Computed values

* Sn$_{4}$As$_{3}$ [#166]: DFT-r2SCAN computed band gap 0.0 eV [lab value: band gap = 0 eV (laitakarite type, a metal, no gap)]
* ZnInGaO4 [R3m]: evGW0 computed band gap 3.9 eV [lab value: ZnInGaO4 (R-3m): band gap = 3.5 eV (single crystal)]
* Bi12GeO20 [I23]: DFT-HSE06 computed band gap 3.6 eV [lab value: optical gap = 3.0 eV (approximate absorption edge)]
* As$_{2}$TeSe$_{2}$ [#12]: DFT-HSE06 computed band gap 0.8 eV [lab value: As2TeSe2 (amorphous): optical gap = 1.0 eV (298 K, photon energy where absorption coefficient is about 8 cm-1, optical transmission)]
* Sr$_{3}$Sc$_{4}$O$_{9}$ [#146]: DD-RSH-CAM with spin-orbit coupling computed band gap 6.3 eV
* Cu2TeSe3 [Cc]: HSE06+D3 computed band gap 1.2 eV
* Mn$_{3}$Nb$_{6}$O$_{11}$ [#164]: DFT-HSE06 computed band gap 1.2 eV
* BiSbTe$_{3}$ [#160]: DFT-HSE06 computed band gap 0.5 eV
* BaSb$_{2}$S$_{4}$ [#14]: r2SCAN+rVV10 computed band gap 1.7 eV
* LiHoSe2 [R-3m]: DFT-HSE06 (remark: 4f levels left out) computed band gap 2.3 eV
* Hg$_{7}$Cd$_{4}$PdTe$_{8}$S$_{4}$ [#1]: DFT-HSE06 computed band gap 0.5 eV
* Ba3(BO3)As [P63/mmc]: r2SCAN+rVV10 computed band gap 1.8 eV
* TiSiO4 [F-43m]: DFT-HSE06 computed band gap 5.9 eV
* Gd$_{2}$HfS$_{5}$ [#62]: DFT-HSE06 computed band gap 2.0 eV
* Y$_{4}$Ga$_{2}$O$_{9}$ [#14]: G0W0 with spin-orbit coupling computed band gap 6.0 eV
* IrSbS [#29], start: r²SCAN: GW (G0W0 from r2SCAN) computed band gap 1.6 eV